DFT results

- rhombohedral C4H2BN (space group R3m): r²SCAN+rVV10 shear modulus G 95 GPa, Young modulus 228 GPa
- triclinic Mg2Hf5O12 (space group P1): DFT (r2SCAN) shear modulus G 87 GPa, Young modulus 227 GPa
- tetragonal Y3NiSb3 (space group I-4m2): DFT (r2SCAN) shear modulus G 43 GPa, Young modulus 108 GPa
- tetragonal ordered Na1.5Li1.5Sb (space group P-4m2): r²SCAN+rVV10 shear modulus G 21 GPa, Young modulus 50 GPa